Computed values

LAK predicts that ordered MgSe0.4Te0.6 in I-4m2 has a calculated band gap of 2.86 eV.
r2SCAN+rVV10 predicts that FeMn2Ni9 in P4/mmm has a calculated band gap of 0.00 eV.